At the PBEsol on r²SCAN geometries level, Ir migration by the vacancy mechanism in NiAl [Pm-3m] (on Ni's site, paired with a vacancy of Ni) (remark: not checked against measurements) shows a solute-vacancy binding energy (positive if they attract) of 0.05 eV.

At the r2SCAN meta-GGA level, an O atom (bonded to 3 Ga; 2.76 Å from the defect) at an O vacancy holding two H (charge 0; as two H on metals; the missing O was bonded to 3 Ga; nearest metals Ga at 1.9 Å, Ga at 2.2 Å, Ga at 2.6 Å, Ga at 2.7 Å and Ga at 2.9 Å) in glassy Ga2O3 (remark: such values missed their lab check; a learned potential made the glass) shows a quadrupole coupling C_Q of ¹⁷O of 5.36 MHz and a field-gradient asymmetry η of 0.52.

According to LC-ωPBE-D3(BJ)/SMD//B3LYP-D4, the aqueous Si–Ge oxidation reaction between H2O2 and the SiH2(GeH3)–GeH3 molecular cluster model of SiGe (2 extra explicit H2O, [etchant] = 1 M, multistep oxidation pathway) (remark: this method missed its lab check) has a Gibbs energy of the reactant complex relative to the separated reactants (25 °C) of 25.5 kJ/mol, a Gibbs energy of the first transition state relative to the separated reactants (Si-O forms and 2 H transfers, 25 °C) of 126.1 kJ/mol, a Gibbs energy of the intermediate relative to the separated reactants (adduct, 25 °C) of 128.0 kJ/mol, a Gibbs energy of the second transition state relative to the separated reactants (Ge-O forms, Si-Ge breaks, O-O breaks and H transfer, 25 °C) of 149.6 kJ/mol and a Gibbs energy of the product complex relative to the separated reactants (25 °C) of -395.1 kJ/mol.

According to RPBE, a single O adatom on unpassivated W-terminated WC(0001) (remark: not checked against measurements) has an adsorption energy from the free atom (negative if bound) of -7.129 eV.

At the HSE06 hybrid DFT level, a Ta interstitial (Ta(i)) in α-aluminium oxide (charge -1, spin 1, about C1 symmetry, nucleus: O with 4 Al at 1.82 to 2.14 Å, 3.23 Å from the atom with the most spin) (remark: this charge is never the stable one; the ground state is unsure) shows a principal ¹⁷O hyperfine value (smallest in size) of -19.5 MHz, a principal ¹⁷O hyperfine value (middle in size) of -19.7 MHz, a principal ¹⁷O hyperfine value (largest in size) of -26.6 MHz and a core-polarization part of the isotropic ¹⁷O hyperfine coupling of 1.36 MHz.

At the r²SCAN+rVV10//rev-vdW-DF2 level, hydrogen loss from adsorbed H2O (H2O* → OH* + H*) on the Ir(211) slab carrying 1.6 preadsorbed C5H4Me groups per nm² (supercell area of 1.82 nm²) (remark: the same calculation in rev-vdW-DF2 missed its lab check on clean surfaces' barriers) shows an activation barrier from the adsorbed reactant of 0.60 eV and a reverse activation barrier from the separately adsorbed products of 1.47 eV.

According to rev-vdW-DF2, the reaction CH3CH2OH* → CH3CH2O* + H* on Ru(0001) precovered with 0.6 p-cymene per nm² (1.59 nm² cell, cymene: p-cymene) (remark: this method missed its lab check on clean surfaces' barriers) has an activation barrier from the adsorbed reactant of 0.51 eV and a reverse activation barrier from the separately adsorbed products of 1.20 eV.

At the r²SCAN+rVV10 level, the reaction O-H* + O-Ti(NEtMe)3* → (O)2Ti(NEtMe)2* + HNEtMe (later ligand exchange; following O-H* + Ti(NEtMe)4 → O-Ti(NEtMe)3* + HNEtMe; the grafted Ti is bonded to one O of the surface) on hydroxylated anatase-phase TiO2 (001), terminal OH site density 4.7 per nm² (1.28 nm² supercell) (remark: not checked against measurements; may be largely strain; the starting surface has a lower form) shows a reaction energy (to the separated products) of -0.01 eV, a reaction energy (to the adsorbed products, before desorption) of -0.28 eV and a desorption energy of the gaseous product of 0.27 eV.

According to DFT (PBEsol), the band of the symmetric Si-C stretch of CH3 bonded to Si (one mode per cell) at the reacting site after the step Ge-H* + SiMe3(NMe2) → Ge-SiMe3* + HNMe2 on H–Ge(111) (one Ge–H bond per surface Ge) (1.2 nm² surface cell) (remark: not checked against measurements; the product may have lower forms) has an infrared intensity (per cell, field normal to the surface) of 5.4 km/mol.

According to HISS, an O vacancy near the interface of amorphous La2O3 on amorphous SiO2 (3.3 Å into the amorphous SiO2 from interface 1, at a site bonded to 2 Si) (remark: one site in one model; a metastable level in HSE06; not converged with the cell's size; the same calculation in HSE06 missed its lab check) has a transition level above valence band of amorphous La2O3 (-1/-2) of 4.01 eV.

At the r²SCAN ΔSCF on r²SCAN+rVV10 geometries level, an I atom (in I3Ti; bonded to Ti) of reacted TiI4 (split into I3Ti (on Co and Si) and I (on Co and Si)) on bare CoSi2(111), ending in a Si-Co-Si trilayer (coverage 0.91 per nm²) (remark: its lab check passed, but had no case like this; other products may be lower) shows a core-level I 3d5/2 binding energy (from the Fermi level, calibrated to one measured line) of 618.62 eV.

According to DD-PBE0 on HSE06 geometries, N on O's site next to Si on Zr's site in monoclinic ZrO2 [P21/c] (charge +2, spin 1/2, on the O site with 3 Zr at a mean 2.09 Å, about C1 symmetry, nucleus: N with 1 O at 1.36 Å, 1 Si at 1.84 Å and 1 Zr at 2.24 Å, part of the defect and with the most spin) has an isotropic ¹⁴N hyperfine coupling a of 35.4 MHz, an axial ¹⁴N hyperfine coupling b (A∥ = a + 2b) of 40.3 MHz and a net spin on the atom (in its Voronoi cell) of 0.731 electrons.